Calculations on Hg3CdTe4 in I-42m with r²SCAN+rVV10 yield a formation energy of -0.2 eV/atom.
With r²SCAN+rVV10, we obtain for Hf5N2 in C2/c a bulk modulus of 178 GPa.
With the study of a defect (r²SCAN, against HSE06's band edges), we obtain for scandium at the tin position (ScSn) in Mg₂SnGeP₄ in No. 82 a defect's formation energy in mid-gap, under the growth that favours it of 1.68 eV and a defect's formation energy in mid-gap on its cheapest site, under the growth that favours it of 1.68 eV.
Calculations on the CdAsP (100) surface in No. 33 with r²SCAN+rVV10 yield a semilocal ionisation energy of 4.83 eV and a semilocal electron affinity of 3.44 eV.